{"compound": "amorphous GeSe2", "system": "one CO2 molecule, at one cell's lowest site, centred 2.96 Å from the nearest atom of the undisturbed glass, closest contact O to Se 3.05 Å, at rest", "method": "r²SCAN+rVV10", "remark": "a learned potential made the glass", "harmonic vibrational frequency of the guest's 7th highest mode with the glass atoms frozen [1/cm]": 60, "harmonic vibrational frequency of the guest's 8th highest mode with the glass atoms frozen [1/cm]": 60, "harmonic vibrational frequency of the guest's 9th highest mode with the glass atoms frozen [1/cm]": 40}